Simulation summary

Within DFT-r2SCAN, the Ca5Ge3O11 (100) surface (C2/m, No. 12) (remark: perhaps lowered by a distortion) is found to have a γ_surf of 0.83 J m-2.
Within DFT-r2SCAN, the Zr6O11 (012) surface (Pmm2, No. 25) is found to have a γ_surf of 1.32 J m-2.
Within DFT-r2SCAN, the Lu8Hf6O23 (21-1) surface (P1, No. 1) is found to have a γ_surf of 1.22 J m-2.
the CsCl-type ZrOs (100) surface was studied in DFT-r2SCAN, where its γ_surf equals 2.69 J m-2.
The (011) surface of Rb6Cu3MnTa2Se4S8 (Fddd) was studied in DFT-r2SCAN, where its γ_surf equals 0.17 J m-2.
Within DFT-r2SCAN, the Ra9Pd6O2 (0001) surface (R-3, No. 148) is found to have a γ_surf of 0.40 J m-2.
the Ba3SrRu2O9 (10-12) surface (P63/mmc, No. 194) was studied in DFT-r2SCAN, where its γ_surf equals 1.00 J m-2.
the Zr3AlGe2Si3 (021) surface (Cmcm, No. 63) was studied in DFT-r2SCAN, where its γ_surf equals 1.71 J m-2.
The (001) surface of ZrZn2Al (P4/mmm) was studied in DFT-r2SCAN, where its γ_surf equals 1.72 J m-2.
Within DFT-r2SCAN, the (001) surface of SmFe2Si2 (I4/mmm) (another cut, no spin) is found to have a γ_surf of 1.71 J m-2.
the KTh2(PO4)3 (01-12) surface (R-3c, No. 167) was studied in DFT-r2SCAN, where its γ_surf equals 0.57 J m-2.
Within DFT-r2SCAN, the (12-30) surface of CsRbSi4O9 (P63) is found to have a γ_surf of 1.30 J m-2.
Within DFT-r2SCAN, the (100) surface of HgBeSiO4 (I-4) is found to have a γ_surf of 0.89 J m-2.
the HoErReB6 (310) surface (Pbam, No. 55) was studied in r2SCAN+rVV10, where its γ_surf equals 3.02 J m-2.
Within r2SCAN+rVV10, the In4ZrS8 (11-23) surface (R3m, No. 160) is found to have a γ_surf of 0.52 J m-2.
Within DFT-r2SCAN, the Sc2SnO5 (101) surface (Pnnm, No. 58) is found to have a γ_surf of 0.95 J m-2.
the Ni3IrAs3Se5 (001) surface (P1, No. 1) was studied in DFT-r2SCAN, where its γ_surf equals 0.70 J m-2.
the Sr6Ge2OS (100) surface (P21/c, No. 14) was studied in DFT-r2SCAN, where its γ_surf equals 0.59 J m-2.
Within DFT-r2SCAN, the pyrochlore Y2Pt2O7 (211) surface (remark: may be polar) is found to have a γ_surf of 2.17 J m-2.
The (100) surface of Gd8AgGa7O24 (P21/m) was studied in DFT-r2SCAN, where its γ_surf equals 1.35 J m-2.
Within r2SCAN+rVV10, the TaTe2 (0001) surface (P-62c, No. 190) is found to have a γ_surf of 0.15 J m-2.
Within DFT-PBEsol, the BaScGa (11-21) surface (P-62m, No. 189) is found to have a γ_surf of 0.65 J m-2.
the KBa7V4O16TeI (-111) surface (P1, No. 1) was studied in DFT-r2SCAN, where its γ_surf equals 0.46 J m-2.
Within r2SCAN+rVV10, the Ac2MgHfSe6 (112) surface (P21/c, No. 14) is found to have a γ_surf of 0.77 J m-2.